Simulation summary

Calculations on the (001) surface of KF (space group Fm-3m) (10.6 Å film) with LDA (remark: doubtful: it includes the strain energy of another functional's geometry) yield a surface energy σ of 0.29 J/m2. Calculations on N substituting for O (site 3 of 3) in SiO2 (space group C2/c) (12.5% N) with PBEsol yield a ⟨d⟩ from the doped site to its 2 NNs of 1.681 Å and a volume change per atom of 3.494 %. With LDA, we obtain for a two-dimensional (2D) nanosheet of InS an ionization potential (IP) of 6.57 eV. Calculations on the (11-20) surface of In2S3 (space group R-3) (6.5 Å film) with r2SCAN yield an ionization potential (IP) of 6.55 eV. Calculations on a (1 1 0) slab of HgTe (space group F-43m, no. 216) (9.2 Å thick film) with PET-OMat-S (machine-learned potential) yield a surface energy σ of 0.09 J/m2. With r2SCAN, we obtain for a (1 0 0) slab of ordered Ta0.25Nb0.75N (space group Imm2, no. 44) (4.4 Å thick film) a workfunction of 4.08 eV. Calculations on MgCuSn (space group F-43m, no. 216) with LDA (remark: doubtful: it includes the strain energy of another functional's geometry) yield a heat of formation of -0.22 eV per atom. Calculations on a neutral Al vacancy (6-fold site) in θ-Al2O3 (space group C2/m) (30-atom cell, O-rich) with PBE (remark: doubtful: it includes the strain energy of another functional's geometry) yield a defect formation energy of 4.74 eV.